1. AlInSe2 (No. 123), 1/1 SL: LDA DOS within ~0.4 eV of EF 0.430 states/eV per atom
2. LaIrPdSb2 (No. 129): LAK DOS within ~0.4 eV of EF 0.390 states/eV per atom
3. Cu3Li (No. 221): SCAN+rVV10 DOS within ~0.4 eV of EF 0.281 states/eV per atom
4. LaYRh2In4 (Amm2), 1 + 1 superlattice: LDA DOS within ~0.4 eV of EF 0.519 states/eV per atom
5. Ti2SnP (P63/mmc): r2SCAN DOS within ~0.4 eV of EF 0.709 states/eV per atom
6. Ti6TeS (No. 38), 1/1 SL: r2SCAN+SOC DOS within ~0.4 eV of EF 0.819 states/eV per atom
7. LaCuAuGe2 (I-4m2): WC DOS within ~0.4 eV of EF 0.274 states/eV per atom
8. TaTiIr2Rh2Zn2 (P-4m2), 2 + 2 superlattice: OFR2 (remark: doubtful: the average over energy may be far from the value at the Fermi level itself, and can even change the other way) DOS within ~0.4 eV of EF 0.321 states/eV per atom
9. AgCuIn2 (No. 187): HSE06 DOS within ~0.4 eV of EF 0.285 states/eV per atom
10. OsAl2 (Pnma): HSE12 DOS within ~0.4 eV of EF 0.175 states/eV per atom
11. Ag2AuSn (P3m1): LDA DOS within ~0.4 eV of EF 0.298 states/eV per atom
12. SrNiPtGe (No. 10), 1/1 SL: rev-vdW-DF2 DOS within ~0.4 eV of EF 0.520 states/eV per atom
13. NiAs-type AlP (P63/mmc): PBEsol DOS within ~0.4 eV of EF 0.200 states/eV per atom, Hill-averaged shear modulus GH 49.77 GPa, VRH-averaged elastic modulus E 129.8 GPa, stiffness matrix element C11 177.6 GPa, stiffness matrix element C12 72.95 GPa, stiffness matrix element C13 75.63 GPa
14. HfRh2AsP (No. 156), 1/1 SL: LDA DOS within ~0.4 eV of EF 0.531 states/eV per atom
15. C15 LaOs2: HSE06 DOS within ~0.4 eV of EF 0.847 states/eV per atom
16. Sc3Bi2Te (No. 164): r2SCAN+SOC DOS within ~0.4 eV of EF 0.481 states/eV per atom